Calculated properties

Q: What does hybrid DFT (HSE06) give for the (Mg_{Hf} + Y_{Hf}) complex in orthorhombic HfO2 (Pca21) (most stable configuration of each charge state) (remark: not checked against measurements)?
A: The change in formation energy at a hydrostatic volume change of -1.5% (charge -1, Fermi level at the valence band top) is 153 meV, the change in formation energy at a hydrostatic volume change of +1.5% (charge -1, Fermi level at the valence band top) is -156 meV, the change in formation energy at -2% biaxial strain in the (001) plane (charge -1, Fermi level at the valence band top) is 46 meV, the change in formation energy at +2% biaxial strain in the (001) plane (charge -1, Fermi level at the valence band top) is -122 meV, the change in formation energy at -1% strain under uniaxial stress along [100] (charge -1, Fermi level at the valence band top) is -68 meV and the change in formation energy at +1% strain under uniaxial stress along [100] (charge -1, Fermi level at the valence band top) is 64 meV.